Calculated properties

Calculations on francium silver mercury sulfide (FrAgHgS$_{2}$) [#119] with DFT-HSE06 yield a calculated band gap of 1.20 eV. With DFT-HSE06, we obtain for NiSiO$_{3}$ (nickel metasilicate) [#161] a calculated band gap of 5.15 eV.